formula  case  functional  remark  energy of the initial state relative to the neutral passivated site alone and H2 in the gas [eV]  energy of the transition state relative to the neutral passivated site alone and H2 in the gas [eV]  energy of the final state relative to the neutral passivated site alone and H2 in the gas [eV]
a Ga dangling bond (backed by three N) near the interface of Si3N4 on the polar faces of GaN  0.6 Å into the GaN from interface 1, the Ga face, (0001), of GaN against Si3N4, total charge 0, reaction: Ga-H + H′2 → Ga-H′ + HH′  hybrid DFT (HSE06)  one path at one site in one model; not checked against measurements  0.87  2.00  0.87